Calculated properties

| compound | space group | case | functional | remark | result |
|---|---|---|---|---|---|
| MoCuAl4 | I4/mmm | cadmium-on-aluminum substitution (Cd_Al), 1 out of 16 | GGA-PBEsol | - | density of states within about 0.4 eV of the Fermi level 0.175 states/eV per atom |
| HgZn2S3 | P3m1 | - | LDA | - | bulk modulus 78 GPa |
| YRh2PdGa4 | R-3m | (11-20)-oriented surface, 8.4 Å slab | HSE | - | theoretical band gap 0.00 eV |
| Pd2CuIn | I4/mmm | (100)-oriented surface, 10.1 Å slab | optB88-vdW | doubtful: it includes the strain energy of another functional's geometry | surface energy 1.41 J/m2 |